Within DFT (r2SCAN), CaLaPdSi₂ [C2/m, no. 12] is found to have an average QTAIM atomic volume of Ca of 14.7 Å³, an average QTAIM atomic volume of La of 22.6 Å³, an average QTAIM atomic volume of Pd of 24.5 Å³ and an average QTAIM atomic volume of Si of 26.5 Å³.
Within DFT (r2SCAN), CaBiTaO5 [Pbca] is found to have an average QTAIM atomic volume of Ca of 11.6 Å³, an average QTAIM atomic volume of Bi of 20.4 Å³, an average QTAIM atomic volume of Ta of 9.9 Å³ and an average QTAIM atomic volume of O of 14.6 Å³.
Within DFT (r2SCAN), Ti₃VAl₂ [Cmmm, no. 65] is found to have an average QTAIM atomic volume of Ti of 12.8 Å³, an average QTAIM atomic volume of V of 16.8 Å³ and an average QTAIM atomic volume of Al of 19.9 Å³.
Within DFT (r2SCAN), BaPt₂ [Fd-3m, no. 227] is found to have an average QTAIM atomic volume of Ba of 21.6 Å³ and an average QTAIM atomic volume of Pt of 21.1 Å³.
ordered MgSe₀.₅S₀.₅ [P-4m2, no. 115] was studied in DFT (r2SCAN), where its average QTAIM atomic volume of Mg equals 6.6 Å³, its average QTAIM atomic volume of Se equals 44.3 Å³ and its average QTAIM atomic volume of S equals 40.2 Å³.
Within DFT (r2SCAN), Pr₃Ru₂Ge₂ [Pbcm, no. 57] is found to have an average QTAIM atomic volume of Pr of 21.8 Å³, an average QTAIM atomic volume of Ru of 22.8 Å³ and an average QTAIM atomic volume of Ge of 23.7 Å³.
Within DFT (r2SCAN), normal spinel dilithium tetrachlorozincate is found to have an average QTAIM atomic volume of Li of 3.6 Å³, an average QTAIM atomic volume of Zn of 12.6 Å³ and an average QTAIM atomic volume of Cl of 29.4 Å³.
antimonyl chloride [P2₁/c, no. 14] was studied in DFT (r2SCAN), where its average QTAIM atomic volume of Sb equals 22.5 Å³, its average QTAIM atomic volume of O equals 14.6 Å³ and its average QTAIM atomic volume of Cl equals 31.8 Å³.
Zn4Be3Si3O12S [P-43n] was studied in DFT (r2SCAN), where its average QTAIM atomic volume of Zn equals 11.4 Å³, its average QTAIM atomic volume of Be equals 1.3 Å³, its average QTAIM atomic volume of Si equals 2.8 Å³, its average QTAIM atomic volume of O equals 14.9 Å³ and its average QTAIM atomic volume of S equals 29.4 Å³.
Within DFT (r2SCAN), ScCo₅ [F-43m, no. 216] is found to have an average QTAIM atomic volume of Sc of 9.8 Å³ and an average QTAIM atomic volume of Co of 13.1 Å³.
Within DFT (r2SCAN), Sr₂MgZn₄Ge₃ [P-4m2, no. 115] is found to have an average QTAIM atomic volume of Sr of 19.1 Å³, an average QTAIM atomic volume of Mg of 7.7 Å³, an average QTAIM atomic volume of Zn of 20.1 Å³ and an average QTAIM atomic volume of Ge of 26.5 Å³.
LaIn₂Sn₂ [Cmcm, no. 63] was studied in DFT (r2SCAN), where its average QTAIM atomic volume of La equals 23.7 Å³, its average QTAIM atomic volume of In equals 26.0 Å³ and its average QTAIM atomic volume of Sn equals 30.5 Å³.
tantalum nickel sulfide [Cmcm, no. 63] was studied in r2SCAN+rVV10, where its average QTAIM atomic volume of Ni equals 11.3 Å³, its average QTAIM atomic volume of Ta equals 11.8 Å³ and its average QTAIM atomic volume of S equals 24.5 Å³.
Fr₄BeBi₂ [R-3m, no. 166] was studied in r2SCAN+rVV10, where its average QTAIM atomic volume of Fr equals 50.1 Å³, its average QTAIM atomic volume of Be equals 7.6 Å³ and its average QTAIM atomic volume of Bi equals 72.2 Å³.
Within r2SCAN+U, SrMnSeO6 [P312] is found to have an average QTAIM atomic volume of Sr of 17.4 Å³, an average QTAIM atomic volume of Mn of 6.7 Å³, an average QTAIM atomic volume of Se of 6.2 Å³ and an average QTAIM atomic volume of O of 13.8 Å³.
Y₆Rh₂N [P2₁/c, no. 14] was studied in DFT (r2SCAN), where its average QTAIM atomic volume of Y equals 19.0 Å³, its average QTAIM atomic volume of Rh equals 39.0 Å³ and its average QTAIM atomic volume of N equals 16.1 Å³.
Y3InO [P1] was studied in r2SCAN+rVV10, where its average QTAIM atomic volume of Y equals 22.3 Å³, its average QTAIM atomic volume of In equals 42.8 Å³ and its average QTAIM atomic volume of O equals 14.3 Å³.
Sc₄PdGa [Cm, no. 8] was studied in DFT (r2SCAN), where its average QTAIM atomic volume of Sc equals 16.5 Å³, its average QTAIM atomic volume of Pd equals 31.1 Å³ and its average QTAIM atomic volume of Ga equals 29.9 Å³.
Within DFT (r2SCAN), Ca2NiPd3Ge4 [P-4m2] is found to have an average QTAIM atomic volume of Ca of 13.8 Å³, an average QTAIM atomic volume of Ni of 15.6 Å³, an average QTAIM atomic volume of Pd of 21.5 Å³ and an average QTAIM atomic volume of Ge of 18.7 Å³.
As3P [Pmm2] was studied in DFT (r2SCAN), where its average QTAIM atomic volume of As equals 20.9 Å³ and its average QTAIM atomic volume of P equals 20.8 Å³.
PrAlGe [I41md] was studied in DFT (r2SCAN), where its average QTAIM atomic volume of Pr equals 22.4 Å³, its average QTAIM atomic volume of Al equals 13.9 Å³ and its average QTAIM atomic volume of Ge equals 31.7 Å³.
Within DFT (r2SCAN), Sc3HfZr4N8 [R-3m] is found to have an average QTAIM atomic volume of Sc of 8.8 Å³, an average QTAIM atomic volume of Hf of 10.9 Å³, an average QTAIM atomic volume of Zr of 11.3 Å³ and an average QTAIM atomic volume of N of 13.1 Å³.
Within DFT (r2SCAN), Mg5Sn2Ge2 [Cmce] is found to have an average QTAIM atomic volume of Mg of 7.2 Å³, an average QTAIM atomic volume of Sn of 42.6 Å³ and an average QTAIM atomic volume of Ge of 36.9 Å³.
Within DFT (r2SCAN), Cu₃VTe₃Se [R3m, no. 160] is found to have an average QTAIM atomic volume of Cu of 15.7 Å³, an average QTAIM atomic volume of V of 11.3 Å³, an average QTAIM atomic volume of Te of 36.4 Å³ and an average QTAIM atomic volume of Se of 30.3 Å³.
bismuth antimonide [Pmma, no. 51] was studied in r2SCAN+rVV10, where its average QTAIM atomic volume of Bi equals 33.3 Å³ and its average QTAIM atomic volume of Sb equals 33.3 Å³.
Within r2SCAN+rVV10, ordered Rb₀.₅Li₀.₅PbCl₃ [R3, no. 146] is found to have an average QTAIM atomic volume of Rb of 27.7 Å³, an average QTAIM atomic volume of Li of 4.0 Å³, an average QTAIM atomic volume of Pb of 24.8 Å³ and an average QTAIM atomic volume of Cl of 34.8 Å³.
Within DFT (r2SCAN), Na₂InO₂F [Pmmn, no. 59] is found to have an average QTAIM atomic volume of Na of 7.8 Å³, an average QTAIM atomic volume of In of 12.1 Å³, an average QTAIM atomic volume of O of 14.8 Å³ and an average QTAIM atomic volume of F of 16.2 Å³.
Ag₁₅In₄Sn [P4/mmm, no. 123] was studied in DFT (r2SCAN), where its average QTAIM atomic volume of Ag equals 18.3 Å³, its average QTAIM atomic volume of In equals 18.4 Å³ and its average QTAIM atomic volume of Sn equals 20.6 Å³.
Hf7Co2As2 [Imm2] was studied in DFT (r2SCAN), where its average QTAIM atomic volume of Hf equals 16.4 Å³, its average QTAIM atomic volume of Co equals 21.5 Å³ and its average QTAIM atomic volume of As equals 24.6 Å³.
Ra₃SiO₅ [I4/mcm, no. 140] was studied in DFT (r2SCAN), where its average QTAIM atomic volume of Ra equals 26.5 Å³, its average QTAIM atomic volume of Si equals 2.8 Å³ and its average QTAIM atomic volume of O equals 16.1 Å³.
Within DFT (r2SCAN), YMo₂SbO₉ [C2/c, no. 15] is found to have an average QTAIM atomic volume of Y of 12.2 Å³, an average QTAIM atomic volume of Mo of 11.0 Å³, an average QTAIM atomic volume of Sb of 22.5 Å³ and an average QTAIM atomic volume of O of 16.1 Å³.
Cd₂(SO₄)(OH)₂ [P2₁/c, no. 14] was studied in DFT (r2SCAN), where its average QTAIM atomic volume of Cd equals 15.2 Å³, its average QTAIM atomic volume of H equals 2.2 Å³, its average QTAIM atomic volume of S equals 3.5 Å³ and its average QTAIM atomic volume of O equals 15.3 Å³.